formula	space group	case	theory	calculated VBM–CBM gap [eV]
K2CdSiTe4	I-42m	(100) surface, 4.2 Å film	LDA	1.74
orthorhombic NaKC2	Pnma	(010) surface plane, film thickness 10.9 Å	HSE06	4.57